Calculated properties

PBE+D3 gives tetragonal NaAgLi2S2 (space group P-4m2, tetragonal) a NaLiS–AgLiS mixing energy (F-43m endmembers as reference) of 12.23 meV atom⁻¹.